[r2SCAN] Pb3Bi5SbTe12, sheet: m_e* = 0.11 m0
[PBE+D3(BJ)] Sb2SSeTe (R3m), atomically thin sheet, 2 ML: theoretical lowest direct band-gap energy E_dir = 0.485 eV
[PBE] La2Au3Sb (Pmm2), neutral Sb vacancy (V_Sb), +1% biaxial strain in the (001) plane of the ordered structure, 24-atom supercell: near-Fermi-level density of states (DOS, window half-width ≈ 0.4 eV) = 0.614 states/eV per atom
[PBEsol] LuH3O3 (P63), Sr substituting for Lu, 1 in 4: cell length a = 6.223 Å, cell length c = 3.500 Å, average distance from the dopant site to its 15 nearest neighbors = 2.641 Å, volume change per atom = 4.775 %